Task: estimate the r2SCAN result for Pd2Cu10AgAu11 (space group P4/mmm).
Answer: density 14.61 g/cc, formation energy ΔEcp relative to the most competing phases 8 meV/atom, atomization energy per atom 3.73 eV atom⁻¹ and Fermi-level density of states 0.27 per eV per atom